CdZn<sub>2</sub>Se<sub>2</sub>S (space group Cc)
functional: DFT (PBEsol)
directionally averaged hole effective mass (harmonic mean): 0.257 mₑ
shear modulus (VRH average): 24.66 GPa
Young's modulus (Voigt–Reuss–Hill average): 65.57 GPa
highest zone-center phonon frequency of the computed cell: 307.4 cm^-1
mixing energy relative to CdZn<sub>2</sub>Se<sub>3</sub> and CdZn<sub>2</sub>S<sub>3</sub> in the Cc structure: 1.374 meV atom⁻¹
VRH Poisson's ratio: 0.329

InAl<sub>2</sub>GaO<sub>6</sub> (space group Cm)
functional: DFT (PBEsol)
directionally averaged hole effective mass (harmonic mean): 2.636 mₑ
shear modulus (VRH average): 67.51 GPa
Young's modulus (Voigt–Reuss–Hill average): 177.6 GPa
highest zone-center phonon frequency of the computed cell: 744.6 cm^-1
mixing energy relative to InAl<sub>3</sub>O<sub>6</sub> and InGa<sub>3</sub>O<sub>6</sub> in the Cm structure: 4.504 meV atom⁻¹
VRH Poisson's ratio: 0.316

SrCaZnN<sub>2</sub> (space group I4mm)
functional: MS1
directionally averaged hole effective mass (harmonic mean): 0.805 mₑ

CdB<sub>2</sub>GeO<sub>6</sub> (space group R-3)
functional: DFT (PBEsol)
remark: doubtful
directionally averaged hole effective mass (harmonic mean): 1.647 mₑ

ordered InTe<sub>0.5</sub>Se<sub>0.5</sub> (space group R3m)
functional: r2SCAN+D3(BJ)
directionally averaged hole effective mass (harmonic mean): 0.164 mₑ

GaAlPSb (space group Pmm2)
functional: DFT (r2SCAN)
directionally averaged hole effective mass (harmonic mean): 0.197 mₑ
shear modulus (VRH average): 41.74 GPa
Young's modulus (Voigt–Reuss–Hill average): 104.1 GPa
VRH Poisson's ratio: 0.247
Vickers hardness predicted by an empirical model: 6.303 GPa

MgZn2Se3 (space group Pmn21)
functional: DFT (r2SCAN)
directionally averaged hole effective mass (harmonic mean): 0.375 mₑ

NaAlNH (space group P6<sub>3</sub>mc)
functional: DFT (r2SCAN)
directionally averaged hole effective mass (harmonic mean): 1.333 mₑ

Be<sub>2</sub>SnGeAs<sub>4</sub> (space group I-4)
functional: WC
directionally averaged hole effective mass (harmonic mean): 0.158 mₑ

CaPbHf<sub>2</sub>O<sub>6</sub> (space group Imm2)
functional: DFT (PBEsol)
directionally averaged hole effective mass (harmonic mean): 1.728 mₑ

Pb4SSeTe2 (space group Pm)
functional: DFT (LDA)
directionally averaged hole effective mass (harmonic mean): 0.106 mₑ

Ga<sub>4</sub>SnAs<sub>2</sub>Se (space group I-42m)
functional: mTASK
directionally averaged hole effective mass (harmonic mean): 0.148 mₑ

AgPbP (space group R3m)
functional: DFT (r2SCAN)
directionally averaged hole effective mass (harmonic mean): 0.267 mₑ

CaTaNbO<sub>6</sub> (space group Cm)
functional: DFT (r2SCAN)
remark: doubtful
directionally averaged hole effective mass (harmonic mean): 1.494 mₑ

HgSc4As4S (space group R3m)
functional: DFT (PBEsol)
remark: doubtful: two programs disagree under PBEsol
directionally averaged hole effective mass (harmonic mean): 2.321 mₑ

SrSc<sub>2</sub>S<sub>4</sub> (space group I422)
functional: r2SCAN+D3(BJ)-ATM
directionally averaged hole effective mass (harmonic mean): 1.182 mₑ

Sn<sub>2</sub>Pb<sub>4</sub>SiO<sub>8</sub> (space group I-4m2)
functional: r2SCAN+rVV10
directionally averaged hole effective mass (harmonic mean): 0.816 mₑ

Cu<sub>2</sub>CdSiSeTe<sub>3</sub> (space group Cm)
functional: DFT (PBEsol)
remark: doubtful: the gap is so narrow that the bands may be inverted
directionally averaged hole effective mass (harmonic mean): 0.128 mₑ

Cs4ZnAsP (space group R3m)
functional: mBJ
directionally averaged hole effective mass (harmonic mean): 1.651 mₑ

H<sub>6</sub>O<sub>2</sub>ICl (space group R3m)
functional: sX-LDA
directionally averaged hole effective mass (harmonic mean): 2.018 mₑ
highest zone-center phonon frequency of the computed cell: 3248 cm^-1

Na<sub>2</sub>TlTaSe<sub>4</sub> (space group I-42m)
functional: TM
directionally averaged hole effective mass (harmonic mean): 0.680 mₑ

ordered AlP<sub>0.6</sub>As<sub>0.4</sub> (space group Imm2)
functional: DFT (r2SCAN)
directionally averaged hole effective mass (harmonic mean): 0.420 mₑ

BaTiN2 (space group P4/nmm)
functional: DFT (PBEsol)
remark: doubtful
directionally averaged hole effective mass (harmonic mean): 0.775 mₑ

wolframite-type GaNbO<sub>4</sub>
functional: DFT (r2SCAN)
remark: doubtful
directionally averaged hole effective mass (harmonic mean): 2.127 mₑ

Cd4SSe2Te (space group P-4m2)
functional: DFT (r2SCAN)
directionally averaged hole effective mass (harmonic mean): 0.255 mₑ
shear modulus (VRH average): 15.21 GPa
Young's modulus (Voigt–Reuss–Hill average): 41.49 GPa
C<sub>11</sub>: 77.80 GPa
C<sub>12</sub>: 32.13 GPa

Ga<sub>2</sub>AlP<sub>2</sub>As (space group I-4m2)
functional: MN15-L
directionally averaged hole effective mass (harmonic mean): 0.286 mₑ

BaSrV<sub>2</sub>O<sub>7</sub> (space group C2)
functional: DFT (r2SCAN)
directionally averaged hole effective mass (harmonic mean): 3.215 mₑ
highest zone-center phonon frequency of the computed cell: 912.9 cm^-1

InGa3Se4Te2 (space group Cm)
functional: DFT (r2SCAN)
directionally averaged hole effective mass (harmonic mean): 0.790 mₑ

TaAsO<sub>5</sub> (space group P4/nmm)
functional: DFT (PBEsol)
remark: doubtful
directionally averaged hole effective mass (harmonic mean): 2.787 mₑ

Sn2Ge2RuP4 (space group P1)
functional: DFT (PBEsol)
directionally averaged hole effective mass (harmonic mean): 1.288 mₑ
shear modulus (VRH average): 61.31 GPa
Young's modulus (Voigt–Reuss–Hill average): 152.5 GPa
highest zone-center phonon frequency of the computed cell: 384.5 cm^-1
mixing energy relative to Ge<sub>4</sub>RuP<sub>4</sub> and Sn<sub>4</sub>RuP<sub>4</sub> in the P1 structure: 33.39 meV atom⁻¹
VRH Poisson's ratio: 0.244

CsRbAl<sub>2</sub>S<sub>4</sub> (space group C2)
functional: PBEsol+D3(BJ)+SOC
directionally averaged hole effective mass (harmonic mean): 1.811 mₑ

GaAsSiSe (space group P3m1)
functional: rev-vdW-DF2
directionally averaged hole effective mass (harmonic mean): 0.208 mₑ
shear modulus (VRH average): 20.13 GPa
Young's modulus (Voigt–Reuss–Hill average): 49.85 GPa
C<sub>11</sub>: 112.5 GPa
C<sub>12</sub>: 24.88 GPa